First-principles data

rhombohedral Sr$_{2}$AgO$_{2}$Br (R$\bar{3}$m, rhombohedral), (11$\bar{2}$0) facet, 4.0 Å film by GGA-PBEsol => E$_{vac}$ − E$_{VBM}$ 4.0 eV
tetragonal Ag$_{5}$Al$_{4}$ (I4/mmm, tetragonal), neutral aluminum vacancy, 27-atom cell by GGA-PBEsol => density of states within about 0.4 eV of the Fermi energy 0.319 states/eV per atom
trigonal Cs$_{3}$Rb$_{3}$Bi$_{2}$ (P3m1, trigonal) by N12 (remark: doubtful: it includes the strain energy of another functional's geometry) => E$_{form}$ -0.2 eV per atom
monoclinic InAl$_{3}$N$_{4}$ (P2$_{1}$, monoclinic), neutral aluminum antisite on the indium site, 32-atom cell, from the pure elements by MACE-MPA-0 (machine-learned potential) => formation energy E$_{f}$ -2.9 eV
monoclinic Ag$_{2}$HgSe$_{2}$ (C2/m, monoclinic), neutral selenium vacancy, 35-atom cell by RS-DDH => theoretical largest energy gap near the Fermi level 1.678 eV, theoretical gap between the highest occupied and lowest unoccupied levels 1.678 eV
monoclinic Zr$_{2}$CoGe (P2$_{1}$/m, monoclinic), (010) facet, 11.2 Å film by r²SCAN => workfunction 3.7 eV
tetragonal Ba$_{2}$RhIr$_{3}$Sn$_{4}$ (P$\bar{4}$m2, tetragonal), neutral rhodium antisite on the tin site (site 1 of 3), 30-atom cell, from the pure elements by r²SCAN => formation energy E$_{f}$ 1.5 eV
Rb2TiF5 (Immm), (010) surface, 12.6 Å film by GGA-PBEsol => surface energy per unit area 0.4 J/m²